Simulation summary

YbPd2Si (Pnma) by HSE06 → computed band gap 0.00 eV
ordered Al0.75Ga0.25N (P3m1), neutral N vacancy defect (VN) (site 4 of 4), 32-atom simulation cell, with respect to the elemental phases by SCAN (remark: doubtful: it includes the strain energy of another functional's geometry) → formation energy 6.53 eV